Task: estimate the GGA-PBEsol result for Fe substituting for Ir (Fe_Ir) in calcium iridium germanide (Ca3Ir2Ge4) [C2/m] (substituted fraction x = 1/8) (remark: doubtful).
Answer: total magnetization of the cell 0.421 Bohr magnetons and maximum atom-resolved spin moment 0.525 Bohr magnetons

Task: estimate the MS0 result for Br substituting for O (Br_O) in yttrium bismuth oxide (YBiO3) [R3c] (doped with 8.33% bromine).
Answer: total magnetization of the cell 0.997 Bohr magnetons and maximum atom-resolved spin moment 0.391 Bohr magnetons

Q: What does r²SCAN give for Si substituting for O (Si_O) in 2H-NiBaO3 [P63/mmc] (substituted fraction x = 1/18)?
A: The total magnetization of the cell is 4 Bohr magnetons and the maximum atom-resolved spin moment is 0.805 Bohr magnetons.

Task: estimate the r²SCAN result for a neutral Pb-on-Te antisite (Pb_Te) in ordered PbS0.25Se0.5Te0.25 [Cmmm] (simulation box of 32 atoms).
Answer: total magnetization of the cell 2 Bohr magnetons and maximum atom-resolved spin moment 0.580 Bohr magnetons

Q: What does GGA-PBEsol give for Ni substituting for Cr (Ni_Cr) in chromium gallium aluminum oxide (CrGa2AlO6) [R3] (substituted fraction x = 1/4)?
A: The total magnetization of the cell is 10 Bohr magnetons and the maximum atom-resolved spin moment is 2.327 Bohr magnetons.

Q: What does TASK give for Fe substituting for In in delafossite AgInO2 [R-3m] (1 in 7)?
A: The total magnetization of the cell is 5 Bohr magnetons and the maximum atom-resolved spin moment is 4.190 Bohr magnetons.

Task: estimate the GGA-PBEsol result for a neutral Tl-on-Zr antisite (Tl_Zr) in thallium cadmium zirconium fluoride (TlCdZrF7) [Cmcm] (simulation box of 40 atoms).
Answer: total magnetization of the cell 0.979 Bohr magnetons and maximum atom-resolved spin moment 0.171 Bohr magnetons

Q: What does rVV10 give for Cd substituting for S (Cd_S) (site 3 of 3) in hafnium sulfide (HfS3) [P21/m] (substituted fraction x = 1/24) (remark: doubtful: the moment doesn't fit the electron count, so bands are partly filled on this k-mesh)?
A: The total magnetization of the cell is 0.660 Bohr magnetons and the maximum atom-resolved spin moment is 0.052 Bohr magnetons.

Q: What does r²SCAN give for a neutral Cd vacancy (V_Cd) in magnesium cadmium selenide (MgCd2Se3) [Imm2] (simulation box of 30 atoms) (remark: doubtful: the moment doesn't fit the electron count, so bands are partly filled on this k-mesh)?
A: The total magnetization of the cell is 1.754 Bohr magnetons and the maximum atom-resolved spin moment is 0.301 Bohr magnetons.

Q: What does optB88-vdW give for Ta substituting for vanadium (Ta_V) in magnesium vanadium oxide (Mg3VO4) [Cmmm] (substituted fraction x = 1/4)?
A: The total magnetization of the cell is 0.018 Bohr magnetons and the maximum atom-resolved spin moment is 2.404 Bohr magnetons.

Q: What does GGA-PBEsol give for a neutral F vacancy (V_F) in ruthenium gallium fluoride (RuGaF6) [R-3] (simulation box of 32 atoms)?
A: The total magnetization of the cell is 5 Bohr magnetons and the maximum atom-resolved spin moment is 1.550 Bohr magnetons.

Task: estimate the r²SCAN result for Cd substituting for Si (Cd_Si) in reidite (ZrSiO4) (substituted fraction x = 1/8).
Answer: total magnetization of the cell 1.999 Bohr magnetons and maximum atom-resolved spin moment 0.222 Bohr magnetons

Task: estimate the GGA-PBEsol result for a neutral Mg vacancy (V_Mg) in ordered Mg0.5Zn0.5O [I-42d] ((001)-oriented, in-plane biaxial strain of +0.75%, supercell size 32 atoms).
Answer: total magnetization of the cell 2 Bohr magnetons and maximum atom-resolved spin moment 0.340 Bohr magnetons

Task: estimate the AM05 result for V substituting for Cr in SrMnCr2O8 [P-3] (1 in 6) (remark: not the ground state).
Answer: total magnetization of the cell 14 Bohr magnetons and maximum atom-resolved spin moment 3.842 Bohr magnetons

Task: estimate the DD-PBE0 result for Ir substituting for Se (Ir_Se) (site 2 of 2) in 2H ε-GaSe (doped with 25% iridium).
Answer: total magnetization of the cell 1 Bohr magnetons

Q: What does GGA-PBEsol give for Li substituting for Ni (Li_Ni) (site 1 of 2) in Ni-Au compound Ni3Au [I4/mmm] (doped with 6.67% lithium) (remark: doubtful: the k-mesh, or the interpolation on it, may be too coarse)?
A: The total magnetization of the cell is 7.1 Bohr magnetons.

Task: estimate the GGA-PBEsol result for Si substituting for Al (Si_Al) (4-fold site) in magnesium indium aluminum oxide (MgInAlO4) [Cm] (substituted fraction x = 1/4) (remark: doubtful).
Answer: total magnetization of the cell 0.124 Bohr magnetons and maximum atom-resolved spin moment 0.013 Bohr magnetons

Q: What does r2SCAN+D4 give for Sr3Ba12P2Te13 [Fmm2] (two dopants in close proximity)?
A: The total magnetization of the cell is 2 Bohr magnetons and the maximum atom-resolved spin moment is 0.740 Bohr magnetons.

Task: estimate the r2SCAN+rVV10 result for Sn substituting for Ir (Sn_Ir) in Fe-Ir compound FeIr3 [Pm-3m] (substituted fraction x = 1/24) (remark: doubtful).
Answer: total magnetization of the cell 30.43 Bohr magnetons

Task: estimate the BEEF-vdW result for P substituting for Si (P_Si) in VSr3Si2O8 [P-3m1] (substituted fraction x = 1/6) (remark: doubtful).
Answer: total magnetization of the cell 9.926 Bohr magnetons

Task: estimate the GAM result for Sn substituting for V in Cs2AgVS4 [Fddd] (25% Sn) (remark: doubtful).
Answer: total magnetization of the cell 1.001 Bohr magnetons

Task: estimate the GGA-PBEsol result for Al substituting for Rh in MnRh2S4 [I41/amd] (1 in 8).
Answer: total magnetization of the cell 0.000 Bohr magnetons and maximum atom-resolved spin moment 3.685 Bohr magnetons

Task: estimate the r2SCAN+D3(BJ)-ATM result for a neutral O interstitial (O_i) in silver indium fluoride (Ag5InF8) [I-4] (simulation box of 28 atoms).
Answer: total magnetization of the cell 2 Bohr magnetons and maximum atom-resolved spin moment 0.858 Bohr magnetons

Task: estimate the GGA-PBEsol result for a neutral W vacancy (V_W) in tungsten manganese silicide (WMn2Si) [P4/mmm] (simulation box of 32 atoms) (remark: doubtful).
Answer: total magnetization of the cell 5.994 Bohr magnetons